{"compound": "quartz (SiO2)", "space_group": "P3221", "system": "pair made of an arsenic dopant on a silicon site and a carbon dopant on an oxygen site, total magnetic moment 0 μB for q = +1 and 1 μB for q = 0", "method": "DD-r2SCAN", "remark": "it has rearranged away from the named sites; the same atoms are lower as another defect; such values missed their lab check", "E_rel (q = +1, from the q = 0 geometry) [eV]": 1.52, "Huang–Rhys factor on the q = +1 potential energy surface, starting from the q = 0 structure": 35, "1D effective phonon energy ħΩ, charge +1, +1/0 CCD [meV]": 36, "E_rel (q = 0, from the q = +1 geometry) [eV]": 1.55, "Huang–Rhys factor on the q = 0 potential energy surface, starting from the q = +1 structure": 33, "1D effective phonon energy ħΩ, charge 0, +1/0 CCD [meV]": 40}
{"compound": "β-Si3N4", "space_group": "P63/m", "system": "tantalum in an interstitial position, net spin moment: 1 μB for charge 0, 0 μB for charge -1, metastable defect configuration for charge -1", "method": "HISS", "remark": "one charge is never the lowest (negative U); such values missed their lab check", "E_rel (q = 0, from the q = -1 geometry) [eV]": 0.50, "Huang–Rhys factor on the q = 0 potential energy surface, starting from the q = -1 structure": 5.8, "1D effective phonon energy ħΩ, charge 0, 0/-1 CCD [meV]": 69, "E_rel (q = -1, from the q = 0 geometry) [eV]": 0.47, "Huang–Rhys factor on the q = -1 potential energy surface, starting from the q = 0 structure": 5.6, "1D effective phonon energy ħΩ, charge -1, 0/-1 CCD [meV]": 66}